Calculated properties

beta1-Cu₃Al [Fm-3m]; r²SCAN; DOS at EF: 0.26 per eV per atom
Ir₃Pt [R-3m]; r²SCAN; DOS at EF: 1.04 per eV per atom
La₂IrSi₃ [Fmmm]; r²SCAN; DOS at EF: 0.30 per eV per atom
η-carbide Ti₃NiAl₂C; r²SCAN; DOS at EF: 0.81 per eV per atom
SrMg₂PtGa [I4mm]; r²SCAN; DOS at EF: 0.50 per eV per atom
zirconium trialuminide [Pmmn]; r²SCAN; DOS at EF: 0.30 per eV per atom
ordered Hf₀.₅Zr₀.₅Ni₂ [F-43m]; r²SCAN; DOS at EF: 0.77 per eV per atom
Ba₂LaIrO₆ [R-3]; r²SCAN; DOS at EF: 0.28 per eV per atom
YPd₉Al₂ [P4/mmm]; r²SCAN; DOS at EF: 0.63 per eV per atom
Ni2Cu6Au [R-3m]; r²SCAN; DOS at EF: 0.41 per eV per atom
Ga₂SnBi₂ [P4/mbm]; r2SCAN+rVV10; DOS at EF: 0.48 per eV per atom
Sr4GeBi [C2/c]; r²SCAN; DOS at EF: 0.23 per eV per atom
Hf₂Pt₉Sn [P4/mmm]; r²SCAN; DOS at EF: 0.19 per eV per atom
NiRu3Sb8 [P2/m]; r²SCAN; DOS at EF: 0.27 per eV per atom
Y₂Pd₂In [C2/c]; r²SCAN; DOS at EF: 0.55 per eV per atom
TaNi₂ [I4/mmm]; r²SCAN; DOS at EF: 0.39 per eV per atom
Ti₃PdO [Cmcm]; r²SCAN; DOS at EF: 0.69 per eV per atom
Sc₃C₄ [P4/mnc]; r²SCAN; DOS at EF: 0.19 per eV per atom
Ca₂Pd₆As [R-3m]; r²SCAN; DOS at EF: 0.27 per eV per atom
Mg₂AuGa [Fm-3m]; r²SCAN; DOS at EF: 0.31 per eV per atom
Hf₅O₂ [C2/c]; r²SCAN; DOS at EF: 0.26 per eV per atom
Sr2InAl [Amm2]; r²SCAN; DOS at EF: 0.55 per eV per atom
ScAl3 [I4/mmm]; r²SCAN; DOS at EF: 0.42 per eV per atom
Hf2Ni2P3 [C2/m]; r²SCAN; DOS at EF: 0.38 per eV per atom